Simulation summary

CS$_{2}$ in #64, under 3 GPa pressure / r²SCAN+D3(BJ) (remark: doubtful) / c-axis lattice parameter: 8.603 Å
CO$_{2}$ in #60 / HSE06+D3 / c-axis lattice parameter: 5.966 Å / crystal density: 1.560 g cm⁻³ / avg. NN distance r$_{NN}$: 1.162 Å / shortest O–neighbor distance in the first coordination shell: 1.162 Å / maximum first-shell bond length around oxygen: 1.162 Å [measured: CO2 (solid, Pa-3): density 1.56 g/cm³ (solid)]
VB3 in R-3m, +1.6% uniaxial strain along [1-100] / r²SCAN / c-axis lattice parameter: 24.92 Å / crystal density: 4.405 g cm⁻³ / avg. NN distance r$_{NN}$: 1.821 Å / shortest B–neighbor distance in the first coordination shell: 1.702 Å / maximum first-shell bond length around boron: 2.140 Å / ⟨ε$_{⊥}$⟩: -0.216 %
3R β-CuCNS, under biaxial strain of -2% in the (10$\bar{1}$0) plane / HSE / c-axis lattice parameter: 16.09 Å / crystal density: 2.844 g cm⁻³ / avg. NN distance r$_{NN}$: 1.470 Å / shortest C–neighbor distance in the first coordination shell: 1.159 Å / maximum first-shell bond length around carbon: 1.159 Å [measured: unstrained CuCNS (β, 3R, R3m): a = 3.856, c = 16.453 Å (single crystal, X-ray diffraction); unstrained CuCNS (phase not stated): density 2.85 g/cm³ (288 to 298 K)]
TaTiNb4Ge4 in P4/m, +2.25% biaxial strain in the (110) plane / r²SCAN / c-axis lattice parameter: 3.644 Å / crystal density: 8.708 g cm⁻³ / avg. NN distance r$_{NN}$: 2.606 Å / shortest Ti–neighbor distance in the first coordination shell: 2.597 Å / maximum first-shell bond length around titanium: 2.664 Å / out-of-plane strain ε$_{⊥}$ for the (110) orientation: -1.557 %
InZn$_{3}$Y$_{4}$ in #166, under biaxial strain of -1% in the (11$\bar{2}$0) plane / r²SCAN / c-axis lattice parameter: 24.86 Å / crystal density: 5.925 g cm⁻³ / avg. NN distance r$_{NN}$: 3.020 Å / shortest Zn–neighbor distance in the first coordination shell: 2.998 Å / maximum first-shell bond length around zinc: 3.613 Å / out-of-plane strain ε$_{⊥}$ for the (11$\bar{2}$0) orientation: 0.589 %
GaMn$_{6}$Ge in #123, under biaxial strain of +2% in the (100) plane / r²SCAN / c-axis lattice parameter: 7.559 Å / crystal density: 7.196 g cm⁻³ / avg. NN distance r$_{NN}$: 2.652 Å / shortest Ge–neighbor distance in the first coordination shell: 2.649 Å / maximum first-shell bond length around germanium: 2.704 Å / out-of-plane strain ε$_{⊥}$ for the (100) orientation: -1.776 %
Ag$_{3}$AsO$_{4}$ in #161, uniaxial strain ∥ [11$\bar{2}$0]: +1% / r²SCAN / c-axis lattice parameter: 10.55 Å / crystal density: 6.611 g cm⁻³ / avg. NN distance r$_{NN}$: 1.919 Å / shortest As–neighbor distance in the first coordination shell: 1.696 Å / maximum first-shell bond length around arsenic: 1.717 Å / ⟨ε$_{⊥}$⟩: -0.424 % [measured: unstrained Ag3AsO4 (P-43n): density 6.657 g/cm³]
Cu$_{3}$Co$_{4}$ in #139, uniaxial strain ∥ [100]: -2% / GGA-PBEsol / c-axis lattice parameter: 24.62 Å / crystal density: 9.419 g cm⁻³ / avg. NN distance r$_{NN}$: 2.411 Å / shortest Cu–neighbor distance in the first coordination shell: 2.453 Å / maximum first-shell bond length around copper: 2.527 Å / ⟨ε$_{⊥}$⟩: 0.652 %
Al$_{4}$SnRhSc in #123, under biaxial strain of -0.5% in the (100) plane / r²SCAN / c-axis lattice parameter: 6.790 Å / crystal density: 5.016 g cm⁻³ / avg. NN distance r$_{NN}$: 2.643 Å / shortest Sc–neighbor distance in the first coordination shell: 2.969 Å / maximum first-shell bond length around scandium: 3.021 Å / out-of-plane strain ε$_{⊥}$ for the (100) orientation: 0.241 %
Hf5C4O in R-3m, -3% uniaxial strain along [11-20] / r²SCAN / c-axis lattice parameter: 40.23 Å / crystal density: 13.02 g cm⁻³ / avg. NN distance r$_{NN}$: 2.249 Å / shortest Hf–neighbor distance in the first coordination shell: 2.195 Å / maximum first-shell bond length around hafnium: 2.395 Å / ⟨ε$_{⊥}$⟩: 0.637 %
Si9C7 in P3m1 / r²SCAN+rVV10 (remark: doubtful: the cell's symmetry or starting geometry may have kept it from a lower structure) / c-axis lattice parameter: 26.23 Å / crystal density: 3.099 g cm⁻³
VTaTi$_{2}$N$_{2}$ in #99, under biaxial strain of -1% in the (100) plane / r²SCAN / c-axis lattice parameter: 7.399 Å / crystal density: 8.335 g cm⁻³ / avg. NN distance r$_{NN}$: 2.000 Å / shortest Ta–neighbor distance in the first coordination shell: 2.079 Å / maximum first-shell bond length around tantalum: 2.079 Å / out-of-plane strain ε$_{⊥}$ for the (100) orientation: 0.925 %
PbPtN in P42/mmc / r²SCAN (remark: doubtful: two programs disagree under PBEsol) / c-axis lattice parameter: 8.225 Å / mean Pb-site bond distance (CN = 4): 2.785 Å
Rb2SnH5F in I4mm, +2.25% uniaxial strain along [100] / HSE / c-axis lattice parameter: 9.134 Å / crystal density: 3.186 g cm⁻³ / avg. NN distance r$_{NN}$: 2.124 Å / ⟨ε$_{⊥}$⟩: -0.667 %
NaHCl$_{2}$ in #58, uniaxial strain ∥ [010]: +3% / HSE (remark: doubtful: two programs disagree under PBEsol) / c-axis lattice parameter: 4.176 Å